Simulation summary

## InGaZnO4 in a low-density amorphous state at 5.53 g/cm³, H atom (of a hydroxyl; nearest O at 1.002 and 1.70 Å; its O has Ga at 1.90 Å (which has 4 O), Ga at 2.06 Å (5 O)) at an O vacancy holding two H (charge +2; as one H on metal and a hydroxyl; the missing O was bonded to 1 Ga and 2 Zn; nearest metals Ga at 2.1 Å, Zn at 2.2 Å, Zn at 2.5 Å, Zn at 3.3 Å and Ga at 3.9 Å)
LAK on r2SCAN geometries results
remark: such values missed their lab check, which had only other elements; a learned potential made the glass
²H quadrupole coupling constant C_Q: 0.185 MHz
asymmetry parameter η of the electric field gradient tensor: 0.08

## amorphous In-Ga-Zn-O (In:Ga:Zn = 2:2:1), H atom (of a hydroxyl; nearest O at 0.973 and 2.33 Å; its O has Ga at 2.08 Å (which has 5 O), In at 2.23 Å (6 O), In at 2.33 Å (5 O)) at interstitial H (charge +1; as a hydroxyl; nearest metals Ga at 2.5 Å, In at 2.7 Å, Ga at 2.8 Å, Zn at 2.8 Å and In at 2.9 Å)
LAK on r2SCAN geometries results
remark: such values missed their lab check, which had only other elements; a learned potential made the glass
²H quadrupole coupling constant C_Q: 0.272 MHz
asymmetry parameter η of the electric field gradient tensor: 0.04